According to r2SCAN+U, Lu2NiCrO6 (P21/c) has a shear modulus G of 89 GPa and an elastic modulus of 232 GPa.
According to r2SCAN, NbFeB (P-62m) has a shear modulus G of 169 GPa and an elastic modulus of 411 GPa.